Computed values

We ran r2SCAN + T-matrix and Boltzmann transport on an O interstitial defect (O_{i}) in 4H-SiC (4H polytype, neutral, 1e20 defects/cm³) (remark: this method missed its lab check; rough, as an atom is too loosely held to be harmonic; its structure depends on the supercell's size) and found that its 300 K lattice thermal conductivity k⊥c is 285 W/m·K and its lattice thermal conductivity along the c axis at 300 K is 241 W/m·K.